Computed values

| formula | system | functional | remark | Ir 4f7/2 binding energy (referenced to the Fermi level, calibrated to one measured line) [eV] | Ir 4f7/2 relative binding energy (substrate line set to zero) [eV] |
|---|---|---|---|---|---|
| pristine Ir(111) | surface Ir atom (bonded to 9 Ir, and to Al of the adsorbate; level with the adsorbate-free surface's top heavy atom) beside intact adsorbed AlMe2Cl, areal coverage of 0.98 per square nanometer | PBEsol ΔSCF on r2SCAN+rVV10 geometries | its lab check passed, but had no case like this; partly dissociated, with a bond stretched by over 18% | 60.30 | -0.51 |